Relaxed structures from a DFT study of these cases:
- an N vacancy with added 2 F near the interface of Si3N4 on the polar faces of GaN
- an N vacancy near the interface of Si3N4 on the polar faces of GaN

They can include metastable forms and reference structures, such as a clean host or a free molecule. Learned potentials proposed many of the starting structures, and made any amorphous part.

A periodic cell (F2Ga75H21N145Si50, charge +2, net moment 1 μB), relaxed in r2SCAN:
293
Lattice="11.4786 0 0 -0.4415 11.4701 0 -0.2932 -0.2245 23.9293" pbc="T T T"
H 7.308 10.329 0.018
N 10.181 1.215 0.405
N 0.08 6.619 0.528
N 9.232 4.418 0.684
N 1.761 0.459 0.79
N 0.803 3.516 0.754
N 6.208 5.004 0.762
N 3.121 5.78 0.81
N 2.212 8.858 0.813
N 10.591 9.653 0.772
N 4.341 11.099 0.776
N 4.109 2.694 0.864
N 8.363 7.378 0.925
N 5.31 8.094 0.893
N 7.452 10.412 1.011
N 7.13 1.988 1.313
Ga 8.944 2.54 1.331
Ga 2.696 4.059 1.344
Ga 1.84 7.024 1.35
Ga 9.269 10.961 1.339
Ga 0.453 1.646 1.359
Ga 11.022 4.898 1.425
Ga 4.797 6.286 1.418
Ga 10.193 7.857 1.354
Ga 0.902 10.202 1.372
Ga 6.535 0.181 1.542
Ga 3.436 0.921 1.465
Ga 7.914 5.598 1.487
Ga 3.951 9.335 1.504
Ga 7.043 8.615 1.566
Ga 5.789 3.322 1.661
N 0.397 1.734 3.316
N 8.87 2.515 3.314
N 2.623 3.986 3.317
N 11.021 4.829 3.324
N 1.739 7.086 3.325
N 10.156 7.852 3.305
N 0.861 10.134 3.339
N 9.258 10.941 3.302
N 3.517 0.957 3.406
N 7.925 5.56 3.395
N 4.858 6.321 3.378
N 3.946 9.371 3.412
N 6.566 0.187 3.459
N 5.714 3.297 3.528
N 7.042 8.616 3.464
Ga 1.726 0.449 4.002
Ga 10.152 1.224 4.028
Ga 7.072 1.987 4.036
Ga 0.864 3.506 3.979
Ga 9.265 4.29 4.017
Ga 3.062 5.792 3.966
Ga -0.002 6.607 4.016
Ga 8.402 7.351 4.034
Ga 2.157 8.86 4.02
Ga 10.581 9.651 3.982
Ga 7.503 10.415 4.046
Ga 3.919 2.74 4.063
Ga 6.157 5.089 4.098
Ga 5.264 8.092 4.069
Ga 4.362 11.155 4.095
N 0.845 3.51 5.93
N 9.248 4.28 5.947
N 3.049 5.8 5.927
N 10.561 9.652 5.931
N 1.717 0.459 5.959
N 10.128 1.223 5.969
N 7.045 1.985 5.972
N 3.925 2.747 5.993
N 6.15 5.054 6.008
N -0.036 6.583 5.951
N 8.376 7.351 5.962
N 5.252 8.101 5.992
N 2.155 8.876 5.96
N 7.486 10.414 5.978
N 4.366 11.164 6.019
Ga 6.587 0.203 6.63
Ga 3.469 0.97 6.645
Ga 0.415 1.736 6.637
Ga 8.802 2.496 6.616
Ga 5.7 3.251 6.613
Ga 2.6 4.029 6.615
Ga 11.019 4.79 6.597
Ga 7.924 5.566 6.596
Ga 4.8 6.311 6.62
Ga 1.741 7.085 6.592
Ga 10.136 7.882 6.61
Ga 7.029 8.623 6.596
Ga 3.915 9.37 6.625
Ga 0.838 10.152 6.631
Ga 9.249 10.909 6.631
N 11.011 4.791 8.54
N 7.901 5.57 8.517
N 1.731 7.091 8.528
N 7.01 8.627 8.528
N 6.562 0.194 8.575
N 3.459 0.972 8.587
N 0.407 1.731 8.6
N 8.778 2.498 8.553
N 5.682 3.239 8.552
N 2.59 4.022 8.562
N 4.797 6.293 8.554
N 10.126 7.908 8.551
N 3.904 9.358 8.554
N 0.833 10.154 8.595
N 9.232 10.91 8.579
Ga 9.224 4.303 9.14
Ga -0.04 6.603 9.142
Ga 8.351 7.361 9.133
Ga 10.104 1.227 9.209
Ga 7.007 1.98 9.202
Ga 3.911 2.756 9.226
Ga 6.142 5.022 9.163
Ga 3.022 5.804 9.206
Ga 5.245 8.086 9.151
Ga 2.145 8.859 9.228
Ga 7.459 10.396 9.199
Ga 4.329 11.141 9.184
Ga 1.722 0.446 9.296
Ga 0.846 3.516 9.252
Ga 10.563 9.681 9.295
N 8.345 7.383 11.042
N 10.068 1.241 11.143
N 9.199 4.34 11.056
N 6.142 4.988 11.107
N 3.002 5.803 11.144
N -0.062 6.636 11.058
N 5.243 8.049 11.081
N 4.275 11.094 11.114
N 6.993 1.958 11.164
N 3.899 2.762 11.178
N 0.825 3.527 11.241
N 2.143 8.832 11.18
N 7.432 10.392 11.159
N 1.726 0.434 11.281
N 10.557 9.745 11.32
Ga 6.478 0.15 11.714
Ga 8.774 2.563 11.698
Ga 10.958 4.869 11.655
Ga 7.87 5.626 11.711
Ga 4.795 6.25 11.699
Ga 10.09 7.901 11.735
Ga 6.994 8.589 11.708
Ga 5.674 3.224 11.781
Ga 1.671 7.05 11.815
Ga 3.928 9.283 11.752
Ga 3.502 0.97 11.857
Ga 0.351 1.714 11.86
Ga 2.598 4.054 11.918
Ga 9.125 10.999 11.873
Ga 0.927 10.105 12.008
H 0.199 1.517 13.396
N 6.072 -0.047 13.537
H 3.841 1.151 13.459
N 8.918 2.946 13.549
N 10.77 5.197 13.584
N 8.058 5.775 13.628
N 4.989 6.093 13.594
N 9.975 7.822 13.632
N 6.957 8.28 13.596
N 1.379 7.121 13.735
N 4.034 8.672 13.741
N 2.925 4.265 13.793
N 8.988 -0.015 13.93
N 5.555 3.133 13.861
H -0.039 4.533 14.001
N 1.549 9.814 13.955
H 6.523 3.373 14.107
Si 9.122 4.568 14.073
Si 8.375 7.415 14.14
H 4.243 9.61 14.119
Si 5.467 7.6 14.183
Si 4.532 4.64 14.343
Si -0.242 6.831 14.254
H 0.407 2.649 14.428
Si 5.529 1.3 14.527
Si 2.358 8.331 14.468
H 9.286 10.958 14.477
Si 6.922 11.157 14.615
Si 8.782 1.703 14.698
N 0.515 3.379 15.14
Si 2.138 3.888 15.247
Si 0.862 10.587 15.241
N 7.2 1.357 15.262
N 1.478 0.795 15.503
N 9.168 4.32 15.742
N 10.633 10.626 15.661
N 3.324 2.723 15.843
N 4.602 0.431 15.887
N 10.047 1.82 15.9
N 5.649 7.629 15.899
N 8.431 7.847 15.852
N 6.548 10.158 15.931
N -0.42 6.773 16.007
Si 10.574 3.441 16.149
N 4.673 4.821 16.081
Si -0.15 0.791 16.249
N 2.76 8.034 16.163
Si 2.983 1.158 16.264
H 9.018 5.115 16.349
N 1.912 5.234 16.384
Si 6.992 8.565 16.427
Si 9.77 7.567 16.877
Si 4.332 7.917 16.888
N 1.249 10.03 16.896
Si 5.212 10.845 16.895
H 6.355 2.021 17.039
Si 4.499 3.329 16.958
Si 0.461 5.73 17.132
Si 3.406 5.38 17.18
Si -0.406 10.18 17.278
N 4.202 9.56 17.54
N 11.036 4.18 17.601
Si 2.466 9.152 17.584
N 5.643 2.34 17.706
H 6.753 6.051 17.822
N 2.564 1.326 17.927
N 10.274 8.892 17.925
N -0.208 0.302 17.989
N 9.354 6.42 18.073
N 4.001 6.687 18.089
N 7.015 8.726 18.146
N 6.778 0.096 18.17
N 3.457 3.989 18.191
H 1.998 0.582 18.305
H 8.671 2.154 18.474
N 0.558 6.708 18.584
Si 7.874 5.999 18.77
Si 2.647 2.712 18.914
Si 7.282 10.318 18.852
N 9.517 2.185 19.042
Si 9.985 3.868 19.001
Si 5.857 1.262 19.133
Si 10.198 0.645 19.316
N 8.302 4.429 19.303
N 2.045 8.828 19.326
Si 10.515 6.479 19.355
N 8.888 10.617 19.449
Si 10.049 9.264 19.612
Si 6.432 8.1 19.712
Si 4.223 6.27 19.796
Si 1.56 7.238 19.916
N 4.887 -0.046 19.969
N 1.253 2.983 19.983
N 5.396 4.93 20.127
N 10.866 4.931 20.061
N 3.736 2.33 20.158
N 7.454 6.855 20.244
N 6.342 2.484 20.346
N 2.507 5.814 20.255
N 9.864 7.741 20.308
N 4.822 7.904 20.271
N 6.551 9.738 20.302
Si 7.079 4.039 20.404
N 2.038 0.303 20.493
Si 1.068 4.638 20.569
N -0.102 9.856 20.597
Si 1.639 10.024 20.572
Si 4.849 3.415 20.699
Si 3.666 0.765 20.794
Si 0.901 1.502 20.796
Si 4.701 9.724 20.775
N 10.811 0.91 21.036
H -0.483 10.636 21.133
N 0.681 7.325 21.549
Si 8.655 7.37 21.455
H 0.115 8.175 21.512
N 3.046 9.853 21.668
Si 7.17 10.058 21.901
N 8.266 0.261 22.121
H 7.442 0.868 22.134
N 7.36 4.333 22.143
N 0.743 4.743 22.295
N 8.153 8.741 22.309
F 1.136 2.098 22.446
N 4.595 3.719 22.381
N 9.543 6.031 22.37
N 5.445 10.115 22.386
N 3.856 0.877 22.484
Si 9.69 1.219 22.463
N 9.994 3.01 22.482
Si -0.16 6.215 22.643
H 5.534 6.205 22.581
Si 8.928 4.432 22.827
Si 5.845 4.808 22.925
Si 3.967 10.767 22.942
Si 0.128 3.378 23.029
F 6.028 1.815 23.224
Si 4.445 2.258 23.211
H 1.982 8.629 23.72
H 10.224 9.415 23.68
H 8.006 7.307 23.845
H 5.05 7.934 23.803

A periodic cell (F2Ga75H21N145Si50, charge +2, net moment 1 μB), relaxed in r2SCAN:
293
Lattice="11.4786 0 0 -0.4415 11.4701 0 -0.2932 -0.2245 23.9293" pbc="T T T"
H 7.328 10.292 0.017
N 10.168 1.212 0.389
N 0.073 6.622 0.548
N 9.224 4.426 0.679
N 1.748 0.463 0.812
N 7.035 1.976 0.794
N 0.773 3.518 0.78
N 6.231 5.021 0.79
N 3.107 5.776 0.834
N 2.208 8.858 0.827
N 10.591 9.651 0.775
N 4.328 11.09 0.8
N 4.008 2.724 0.941
N 8.361 7.387 0.937
N 5.302 8.083 0.899
N 7.449 10.408 1.01
Ga 8.778 2.502 1.253
Ga 9.262 10.964 1.32
Ga 0.418 1.645 1.363
Ga 2.64 4.078 1.415
Ga 10.991 4.883 1.437
Ga 4.8 6.266 1.417
Ga 1.834 7.028 1.362
Ga 10.188 7.86 1.361
Ga 0.897 10.203 1.376
Ga 6.566 0.28 1.452
Ga 3.428 0.914 1.484
Ga 5.83 3.222 1.513
Ga 7.923 5.603 1.503
Ga 3.955 9.333 1.509
Ga 7.031 8.621 1.569
N 0.384 1.732 3.326
N 8.835 2.506 3.266
N 11.008 4.826 3.338
N 1.73 7.086 3.341
N 10.149 7.852 3.315
N 0.854 10.131 3.347
N 9.253 10.938 3.293
N 6.566 0.201 3.401
N 3.507 0.951 3.421
N 5.718 3.275 3.432
N 2.6 3.995 3.369
N 7.925 5.561 3.408
N 4.849 6.313 3.384
N 3.942 9.364 3.421
N 7.034 8.612 3.469
Ga 1.715 0.449 3.997
Ga 10.122 1.233 3.996
Ga 7.06 1.988 3.992
Ga 3.937 2.742 4.027
Ga 0.844 3.5 3.991
Ga 9.249 4.264 3.995
Ga 3.056 5.798 3.976
Ga -0.013 6.603 4.018
Ga 8.393 7.349 4.032
Ga 2.152 8.861 4.019
Ga 10.571 9.653 3.975
Ga 7.486 10.427 4.011
Ga 6.147 5.052 4.051
Ga 5.259 8.081 4.064
Ga 4.378 11.157 4.064
N 7.035 1.979 5.949
N 0.835 3.502 5.946
N 9.24 4.268 5.94
N 3.043 5.796 5.942
N 10.554 9.646 5.932
N 1.71 0.453 5.963
N 10.117 1.219 5.955
N 3.925 2.742 5.978
N 6.141 5.036 5.983
N -0.043 6.577 5.961
N 8.369 7.345 5.967
N 5.247 8.09 5.995
N 2.149 8.869 5.967
N 7.477 10.41 5.96
N 4.366 11.155 6.004
Ga 6.582 0.2 6.605
Ga 3.468 0.963 6.618
Ga 0.401 1.725 6.623
Ga 8.79 2.486 6.595
Ga 5.697 3.241 6.593
Ga 2.598 4.018 6.598
Ga 11.005 4.782 6.588
Ga 7.912 5.552 6.57
Ga 4.801 6.296 6.604
Ga 1.735 7.078 6.589
Ga 10.129 7.876 6.6
Ga 7.024 8.621 6.578
Ga 3.913 9.365 6.609
Ga 0.831 10.147 6.62
Ga 9.238 10.905 6.608
N 8.772 2.486 8.545
N 5.679 3.227 8.548
N 11.004 4.781 8.542
N 7.893 5.558 8.506
N 1.728 7.077 8.536
N 7.004 8.617 8.521
N 6.558 0.183 8.564
N 3.456 0.959 8.577
N 0.4 1.718 8.598
N 2.587 4.008 8.563
N 4.794 6.279 8.554
N 10.121 7.897 8.55
N 3.9 9.347 8.55
N 0.829 10.142 8.593
N 9.226 10.9 8.569
Ga 9.215 4.291 9.122
Ga 6.139 5.009 9.148
Ga -0.046 6.592 9.131
Ga 8.345 7.348 9.115
Ga 5.242 8.074 9.134
Ga 10.097 1.215 9.193
Ga 7.004 1.966 9.182
Ga 3.909 2.739 9.204
Ga 0.838 3.503 9.232
Ga 3.02 5.79 9.192
Ga 2.142 8.85 9.213
Ga 7.455 10.385 9.18
Ga 4.327 11.13 9.165
Ga 1.718 0.435 9.279
Ga 10.556 9.671 9.275
N 9.195 4.325 11.047
N 8.34 7.367 11.033
N 10.065 1.228 11.137
N 6.14 4.973 11.108
N -0.065 6.623 11.055
N 5.238 8.03 11.076
N 7.43 10.376 11.15
N 4.275 11.077 11.106
N 6.99 1.941 11.157
N 3.901 2.74 11.178
N 0.825 3.513 11.242
N 3.001 5.782 11.158
N 2.14 8.816 11.176
N 1.723 0.418 11.277
N 10.554 9.73 11.313
Ga 10.951 4.856 11.64
Ga 6.478 0.132 11.701
Ga 8.771 2.548 11.684
Ga 7.872 5.612 11.697
Ga 4.799 6.235 11.689
Ga 10.084 7.888 11.72
Ga 6.991 8.575 11.693
Ga 3.924 9.267 11.736
Ga 3.5 0.941 11.848
Ga 5.678 3.207 11.757
Ga 1.664 7.04 11.802
Ga 0.347 1.695 11.851
Ga 2.602 4.023 11.867
Ga 9.124 10.982 11.854
Ga 0.919 10.089 11.992
H 3.838 1.132 13.448
H 0.204 1.523 13.394
N 6.084 -0.065 13.531
N 8.9 2.934 13.541
N 10.754 5.185 13.572
N 8.042 5.762 13.624
N 4.972 6.076 13.605
N 9.971 7.803 13.622
N 6.948 8.262 13.587
N 1.392 7.075 13.738
N 4.028 8.651 13.74
N 2.974 4.231 13.833
N 8.998 -0.034 13.924
N 5.572 3.113 13.881
H -0.058 4.518 13.985
N 1.541 9.775 13.956
H 6.555 3.333 14.089
Si 9.109 4.554 14.067
Si 8.37 7.404 14.137
H 4.234 9.592 14.113
Si -0.251 6.813 14.25
Si 5.46 7.6 14.188
H 0.432 2.659 14.418
Si 4.615 4.621 14.39
Si 5.564 1.273 14.528
Si 2.36 8.306 14.479
H 9.303 10.943 14.465
Si 6.937 11.129 14.608
Si 8.794 1.683 14.685
N 0.516 3.396 15.128
Si 0.874 10.572 15.242
N 7.216 1.332 15.261
Si 2.107 3.924 15.311
N 1.495 0.786 15.5
N 10.647 10.619 15.649
N 9.163 4.313 15.738
N 8.429 7.84 15.845
N 4.605 0.448 15.879
N 10.067 1.818 15.871
N 3.292 2.756 15.854
N 5.643 7.613 15.899
N 6.543 10.138 15.923
N -0.414 6.772 15.999
Si 10.571 3.441 16.145
N 4.705 4.811 16.114
Si -0.145 0.781 16.24
N 2.763 8.016 16.174
Si 2.988 1.155 16.267
H 9.015 5.11 16.343
N 1.928 5.262 16.401
Si 6.989 8.548 16.433
Si 9.774 7.569 16.872
Si 4.335 7.91 16.904
N 1.259 10.026 16.897
Si 5.218 10.841 16.897
H 6.364 2.014 17.047
Si 4.519 3.329 16.994
Si 0.459 5.746 17.145
Si 3.421 5.383 17.215
Si -0.399 10.178 17.274
N 4.198 9.562 17.528
N 11.056 4.186 17.583
Si 2.466 9.146 17.604
N 5.642 2.318 17.71
H 6.769 6.049 17.809
N 2.582 1.345 17.938
N 10.278 8.891 17.911
N -0.202 0.301 17.971
N 9.369 6.422 18.064
N 4.019 6.683 18.114
N 6.995 8.707 18.146
N 6.776 0.08 18.158
N 3.447 3.97 18.19
H 1.979 0.61 18.281
H 8.636 2.186 18.451
N 0.57 6.72 18.587
Si 7.886 6.005 18.762
Si 7.271 10.297 18.849
N 9.516 2.192 18.961
Si 2.673 2.702 18.982
Si 9.995 3.869 18.981
Si 5.881 1.242 19.152
Si 10.168 0.646 19.28
N 8.323 4.434 19.271
N 2.06 8.83 19.343
Si 10.526 6.479 19.358
N 8.876 10.607 19.413
Si 10.052 9.264 19.602
Si 6.427 8.086 19.73
Si 4.239 6.239 19.839
Si 1.569 7.235 19.938
N 4.899 -0.048 19.977
N 1.268 2.965 20.038
N 10.878 4.924 20.041
N 5.405 4.888 20.137
N 3.792 2.33 20.195
N 7.467 6.85 20.235
N 6.433 2.459 20.317
N 2.508 5.798 20.27
N 9.871 7.744 20.299
N 4.824 7.886 20.3
N 6.548 9.727 20.302
Si 7.139 4.031 20.403
N 2.055 0.327 20.555
Si 1.058 4.625 20.611
N -0.091 9.869 20.569
Si 1.654 10.042 20.59
Si 0.851 1.477 20.815
Si 4.962 3.351 20.759
Si 4.709 9.726 20.806
Si 3.705 0.76 20.853
N 10.746 0.893 20.961
H -0.493 10.638 21.107
Si 8.666 7.369 21.458
H 0.119 8.176 21.509
N 0.688 7.328 21.555
N 3.067 9.904 21.683
Si 7.178 10.063 21.901
N 8.239 0.263 22.138
N 7.434 4.365 22.111
N 0.669 4.747 22.308
N 8.166 8.748 22.29
N 9.554 6.058 22.372
N 5.464 10.105 22.402
H 7.446 0.786 22.528
N 4.035 0.934 22.526
Si 9.665 1.22 22.46
F 0.815 1.87 22.515
N 9.979 3.012 22.474
N 4.917 3.57 22.454
F 2.547 3.169 22.641
H 5.582 6.165 22.58
Si -0.171 6.229 22.67
Si 8.962 4.44 22.833
Si 5.96 4.79 22.97
Si 4.018 10.806 22.989
Si 0.105 3.359 23.055
Si 3.889 2.478 23.187
H 1.98 8.632 23.735
H 10.227 9.409 23.684
H 5.045 7.921 23.809
H 8.006 7.301 23.855

A periodic cell (F2Ga75H21N145Si50, charge +3), relaxed in r2SCAN:
293
Lattice="11.4786 0 0 -0.4415 11.4701 0 -0.2932 -0.2245 23.9293" pbc="T T T"
H 7.329 10.292 0.015
N 10.168 1.21 0.39
N 0.071 6.622 0.547
N 9.224 4.423 0.677
N 1.747 0.464 0.847
N 7.035 1.974 0.794
N 0.773 3.517 0.781
N 6.23 5.019 0.785
N 2.209 8.858 0.823
N 10.59 9.65 0.772
N 4.328 11.087 0.801
N 4.009 2.721 0.939
N 3.103 5.772 0.885
N 8.359 7.385 0.933
N 5.302 8.083 0.893
N 7.449 10.407 1.008
Ga 8.778 2.501 1.256
Ga 9.261 10.962 1.323
Ga 0.402 1.651 1.37
Ga 2.63 4.049 1.42
Ga 10.986 4.883 1.438
Ga 4.822 6.27 1.419
Ga 1.815 7.041 1.371
Ga 10.181 7.861 1.362
Ga 0.892 10.191 1.38
Ga 6.569 0.277 1.455
Ga 3.443 0.912 1.49
Ga 5.831 3.222 1.514
Ga 7.925 5.601 1.501
Ga 3.956 9.332 1.511
Ga 7.033 8.621 1.569
N 0.385 1.733 3.327
N 8.835 2.506 3.264
N 11.009 4.827 3.337
N 1.731 7.086 3.34
N 10.149 7.853 3.313
N 0.855 10.133 3.346
N 9.254 10.938 3.293
N 6.567 0.202 3.401
N 3.506 0.951 3.423
N 5.719 3.275 3.43
N 2.601 3.998 3.368
N 7.925 5.561 3.404
N 4.847 6.313 3.379
N 3.943 9.364 3.419
N 7.034 8.613 3.467
Ga 1.716 0.451 4.004
Ga 10.12 1.233 4
Ga 7.061 1.988 3.995
Ga 3.94 2.742 4.031
Ga 0.841 3.502 3.995
Ga 9.248 4.265 3.997
Ga 3.056 5.799 3.983
Ga -0.017 6.603 4.02
Ga 8.393 7.35 4.033
Ga 2.155 8.864 4.022
Ga 10.569 9.654 3.978
Ga 7.487 10.427 4.013
Ga 6.15 5.051 4.052
Ga 5.261 8.084 4.064
Ga 4.381 11.157 4.067
N 7.037 1.983 5.949
N 0.837 3.505 5.945
N 9.242 4.271 5.939
N 3.045 5.8 5.941
N 10.557 9.649 5.932
N 1.712 0.456 5.965
N 10.119 1.223 5.955
N 3.926 2.746 5.977
N 6.142 5.04 5.98
N -0.041 6.58 5.959
N 8.371 7.348 5.965
N 5.248 8.093 5.992
N 2.15 8.873 5.966
N 7.479 10.413 5.959
N 4.367 11.16 6.004
Ga 6.585 0.203 6.607
Ga 3.47 0.967 6.621
Ga 0.403 1.729 6.627
Ga 8.792 2.49 6.597
Ga 5.699 3.244 6.594
Ga 2.6 4.022 6.603
Ga 11.007 4.785 6.59
Ga 7.915 5.556 6.57
Ga 4.803 6.301 6.606
Ga 1.735 7.082 6.591
Ga 10.13 7.88 6.601
Ga 7.026 8.624 6.577
Ga 3.915 9.368 6.609
Ga 0.832 10.15 6.624
Ga 9.24 10.909 6.609
N 8.774 2.491 8.545
N 5.68 3.233 8.546
N 11.008 4.785 8.541
N 7.896 5.563 8.504
N 1.73 7.084 8.534
N 10.124 7.902 8.549
N 7.007 8.622 8.518
N 3.903 9.353 8.55
N 6.561 0.188 8.564
N 3.46 0.967 8.58
N 0.404 1.724 8.6
N 2.59 4.015 8.562
N 4.798 6.285 8.551
N 0.832 10.149 8.595
N 9.23 10.906 8.568
Ga 9.219 4.295 9.121
Ga 6.142 5.015 9.146
Ga -0.043 6.597 9.131
Ga 8.347 7.354 9.113
Ga 5.246 8.08 9.134
Ga 10.1 1.221 9.194
Ga 7.006 1.972 9.183
Ga 3.912 2.75 9.21
Ga 0.844 3.509 9.238
Ga 3.024 5.797 9.193
Ga 2.144 8.855 9.213
Ga 7.459 10.39 9.178
Ga 4.331 11.136 9.163
Ga 1.722 0.443 9.281
Ga 10.558 9.676 9.275
N 9.2 4.332 11.047
N 8.344 7.375 11.032
N 10.07 1.235 11.137
N 6.146 4.979 11.102
N -0.061 6.629 11.054
N 5.244 8.037 11.075
N 7.436 10.381 11.146
N 4.278 11.085 11.107
N 6.993 1.947 11.156
N 3.903 2.754 11.182
N 0.83 3.521 11.244
N 3.008 5.793 11.15
N 2.144 8.824 11.176
N 1.732 0.429 11.284
N 10.558 9.738 11.316
Ga 10.957 4.861 11.638
Ga 6.485 0.137 11.692
Ga 8.774 2.554 11.682
Ga 7.875 5.618 11.687
Ga 4.804 6.24 11.685
Ga 10.089 7.894 11.715
Ga 6.995 8.582 11.692
Ga 3.928 9.272 11.732
Ga 3.51 0.959 11.833
Ga 5.684 3.216 11.764
Ga 1.671 7.044 11.796
Ga 0.35 1.706 11.855
Ga 2.602 4.043 11.899
Ga 9.127 10.991 11.852
Ga 0.924 10.098 11.988
H 0.201 1.515 13.395
N 6.08 -0.072 13.522
H 3.909 1.16 13.464
N 8.901 2.94 13.54
N 10.762 5.188 13.573
N 8.055 5.774 13.617
N 5.001 6.074 13.599
N 9.971 7.799 13.62
N 6.951 8.274 13.59
N 1.386 7.098 13.732
N 4.032 8.651 13.739
N 2.955 4.263 13.817
N 8.99 -0.029 13.923
N 5.567 3.122 13.868
H -0.05 4.518 13.984
N 1.547 9.787 13.957
H 6.543 3.339 14.103
Si 9.118 4.557 14.066
Si 8.368 7.416 14.14
H 4.241 9.591 14.113
Si 5.466 7.6 14.185
Si -0.245 6.812 14.251
H 0.426 2.65 14.418
Si 4.582 4.618 14.369
Si 5.51 1.273 14.495
Si 2.363 8.315 14.466
H 9.294 10.947 14.463
Si 6.927 11.134 14.606
Si 8.783 1.687 14.68
N 0.519 3.386 15.128
N 7.192 1.333 15.237
Si 0.867 10.571 15.244
Si 2.125 3.908 15.277
N 1.485 0.782 15.509
N 10.639 10.613 15.649
N 9.168 4.317 15.736
N 8.432 7.844 15.847
N 4.595 0.429 15.881
N 10.053 1.817 15.874
N 3.298 2.733 15.858
N 5.646 7.61 15.899
N 6.536 10.137 15.92
N -0.409 6.772 16.001
Si 10.574 3.437 16.141
N 4.692 4.802 16.104
Si -0.157 0.778 16.24
N 2.768 8.016 16.169
Si 2.976 1.151 16.281
H 9.021 5.114 16.342
N 1.928 5.248 16.396
Si 6.989 8.548 16.432
Si 9.777 7.566 16.872
Si 4.339 7.893 16.906
N 1.251 10.014 16.898
Si 5.216 10.841 16.891
H 6.346 1.997 17.043
Si 4.501 3.317 16.982
Si 0.462 5.734 17.141
Si 3.418 5.369 17.21
Si -0.407 10.175 17.273
N 4.188 9.554 17.518
N 11.052 4.18 17.584
Si 2.456 9.137 17.61
N 5.618 2.29 17.704
H 6.767 6.046 17.807
N 10.275 8.886 17.915
N -0.21 0.296 17.972
N 2.57 1.331 17.952
N 9.37 6.42 18.064
N 4.012 6.675 18.112
N 6.989 8.704 18.145
N 6.77 0.07 18.159
N 3.449 3.968 18.2
H 1.955 0.606 18.296
H 8.641 2.18 18.444
N 0.572 6.713 18.588
Si 7.887 6 18.757
Si 7.268 10.292 18.852
N 9.512 2.186 18.97
Si 2.67 2.698 18.982
Si 9.995 3.861 18.98
Si 5.873 1.229 19.15
Si 10.164 0.641 19.283
N 8.324 4.431 19.269
N 2.06 8.823 19.346
Si 10.527 6.474 19.357
N 8.872 10.601 19.419
Si 10.048 9.261 19.603
Si 6.426 8.081 19.729
Si 4.237 6.232 19.834
Si 1.57 7.227 19.94
N 4.896 -0.059 19.981
N 1.268 2.959 20.046
N 10.881 4.919 20.041
N 5.408 4.886 20.137
N 3.79 2.322 20.197
N 7.469 6.847 20.233
N 6.428 2.458 20.302
N 2.509 5.794 20.277
N 9.869 7.739 20.3
N 4.822 7.879 20.297
N 6.545 9.721 20.305
Si 7.14 4.028 20.399
N 2.052 0.318 20.562
Si 1.062 4.62 20.613
N -0.094 9.861 20.573
Si 1.651 10.035 20.594
Si 0.849 1.471 20.818
Si 4.957 3.349 20.752
Si 4.707 9.714 20.811
Si 3.701 0.754 20.853
N 10.745 0.886 20.966
H -0.496 10.63 21.112
Si 8.664 7.364 21.461
H 0.12 8.177 21.512
N 0.683 7.325 21.554
N 3.065 9.893 21.687
Si 7.177 10.058 21.902
N 8.237 0.259 22.142
N 7.436 4.356 22.107
N 0.671 4.746 22.311
N 8.165 8.742 22.292
N 4.92 3.562 22.449
N 9.553 6.052 22.372
N 5.463 10.098 22.405
H 7.446 0.778 22.543
N 4.028 0.927 22.528
Si 9.664 1.216 22.458
F 0.819 1.863 22.522
N 9.981 3.008 22.473
H 5.58 6.158 22.576
F 2.548 3.174 22.652
Si -0.174 6.226 22.669
Si 8.963 4.434 22.831
Si 5.963 4.784 22.964
Si 4.017 10.799 22.99
Si 0.105 3.354 23.054
Si 3.89 2.472 23.184
H 1.98 8.631 23.731
H 10.226 9.408 23.681
H 5.048 7.925 23.804
H 8.003 7.302 23.851
